Calculated properties

With r2SCAN+rVV10 shifted to the HSE06 gap, we obtain for triclinic C12H15ClN2OS (P-1, no. 2) a refractive index at 589 nm (at 37° from b) of 1.66, a refractive index at 589 nm (at 35° from a) of 1.76 and a refractive index at 589 nm (at 27° from c) of 1.85. Calculations on tetragonal Ba2Ga3Al4Si (P-4m2, no. 115) with DFT (r2SCAN) yield a mean Bader charge (Ba) of 1.19 e, a mean Bader charge (Ga) of -1.45 e, a mean Bader charge (Al) of 0.90 e and a mean Bader charge (Si) of -1.60 e.